DFT results

DyOF [R-3m], C on O's site by r2SCAN with HSE06 band edges (remark: further charges may be stable; 4f levels left out) → (+4/+2) level relative to the valence band maximum 2.64 eV, (+4/+2) level's depth below the conduction band minimum 4.02 eV, (+2/+1) level relative to the valence band maximum 3.21 eV, (+2/+1) level's depth below the conduction band minimum 3.45 eV, (+1/0) level relative to the valence band maximum 3.23 eV, (+1/0) level's depth below the conduction band minimum 3.43 eV
Ba3ZnON2 [P4/mmm, tetragonal], (001) facet, BaO-terminated, with Ba beneath, from the bulk band edges by DFT-r2SCAN (remark: The ionisation energy lies outside the usual range, so it may be wrong) → E_vac − E_CBM 1.3 eV
Zn2Ti3O8 [C2/m, monoclinic], (31-1) facet, O-terminated, with O and Ti beneath, from the bulk band edges by DFT-HSE06 → E_vac − E_CBM 4.2 eV
ZnSc2S4 [Fd-3m], self-trapped hole by DFT-r2SCAN (remark: no self-trapped carrier was found) → trapping energy E_trap 0.00 eV
yttrium oxytungstate [P2_12_12_1, orthorhombic], N substitutional on O, site 4a at 0.18 0.64 0.82 by r2SCAN with HSE06 band edges (remark: further charges may be stable) → (0/-1) level relative to the valence band maximum 2.15 eV, (0/-1) level's depth below the conduction band minimum 2.83 eV
CdAlSbTe [R3m, rhombohedral], Te vacancy by r2SCAN+rVV10 with HSE06 band edges (remark: further charges may be stable) → (+2/0) level relative to the valence band maximum 0.23 eV, (+2/0) level's depth below the conduction band minimum 1.55 eV, (0/-2) level relative to the valence band maximum 1.31 eV, (0/-2) level's depth below the conduction band minimum 0.47 eV
ordered Hf0.5Zr0.5O2 [Pc, monoclinic], complex formed by a Ta substitutional on Hf and an O vacancy, an ordered alloy by DFT-HSE06 → magnetic moment (q = +3) 0 μ_B, magnetic moment (q = +1) 0 μ_B, magnetic moment (q = 0) 1 μ_B, magnetic moment (q = -1) 0 μ_B, magnetic moment (q = -2) 1 μ_B, magnetic moment (q = -3) 0 μ_B
BaAu2SnS4 [C222_1, orthorhombic], Al substitutional on Sn, in the growth that favours it most by r2SCAN+rVV10 with HSE06 band edges → midgap formation energy 0.06 eV
β-K2CO3 [C2/c], interstitial Cu, in the growth that favours it most by r2SCAN with HSE06 band edges → midgap formation energy 3.28 eV
CaAuAl [Pnma, orthorhombic], (001) facet, Ca-terminated, with Au beneath by DFT-r2SCAN → surface formation energy 1.1 J/m²
diamond cubic silicon [Fd-3m, cubic], substitutional Co dopant, in the growth that favours it most by r2SCAN with HSE06 band edges → midgap formation energy 3.06 eV
Gd2ZrO5 [Cmcm, orthorhombic], (100) facet, Gd2ZrO5-terminated, with Gd2ZrO5 beneath, from the bulk band edges by DFT-HSE06 → VBM depth below vacuum 6.3 eV